DFT results

Crystal & Space group & Theory & Formation energy [eV/atom] \\
\hline
tetragonal MnO$_4$Rb$_2$Sn & I-4 & r2SCAN+U & -1.8 \\
monoclinic Cu$_2$La$_4$Ni$_5$ & P2/m & DFT-r2SCAN & -0.2 \\
AuScS2 & C2/c & DFT-r2SCAN & -1.4 \\
K3PaPu3Se8 & R-3m & r2SCAN+rVV10 & -1.8 \\
tetragonal SrTe$_2$Y & P4/mmm & r2SCAN+rVV10 & -1.7 \\
rhombohedral B$_{12}$ClH$_{12}$K$_3$ & R-3m & DFT-r2SCAN & -0.5 \\
triclinic C$_{11}$H$_8$Cl$_2$CuN$_2$O & P-1 & r2SCAN+rVV10 & -0.1 \\
MgSi16O32 & P2/m & DFT-r2SCAN & -2.9 \\
Al2CuRh2CoTi2 & P-4m2 & DFT-r2SCAN & -0.8 \\
orthorhombic GaIrY & Pnma & DFT-r2SCAN & -0.9 \\
EuPuN2 & R-3m & DFT-r2SCAN & -1.5 \\
tetragonal AlBaGa$_3$ & I4mm & DFT-r2SCAN & -0.5 \\